Calculated properties

Within r2SCAN+U, triclinic SrMgCo(PO4)2 in P-1, triclinic is found to have a net moment of 0.00 μB per atom. Within r2SCAN+rVV10, orthorhombic ordered Ga0.5Al0.5N in Pna2_1, orthorhombic is found to have a net moment of 0.00 μB per atom. Within r2SCAN+rVV10, M-LiTa3O8 is found to have a net moment of 0.00 μB per atom. Within r2SCAN, rhombohedral In6TeO12 in R-3, rhombohedral is found to have a net moment of 0.00 μB per atom. orthorhombic SrCaGe in Pnma, orthorhombic was studied in HSE06, where its net moment equals 0.00 μB per atom. monoclinic ordered Sc2Te2.5S0.5 in C2/m, monoclinic was studied in r2SCAN+rVV10, where its net moment equals 0.00 μB per atom. AgPt5S8 in F-43m was studied in r2SCAN, where its net moment equals 0.00 μB per atom. monoclinic zirconium tritelluride (ZrTe3) in P2_1/m, monoclinic was studied in optB88-vdW, where its net moment equals 0.00 μB per atom.